Q: What does SCAN give for RhPb₂ [Cmce] (remark: doubtful: it includes the strain energy of another functional's geometry)?
A: The heat of formation is -0.09 eV/atom.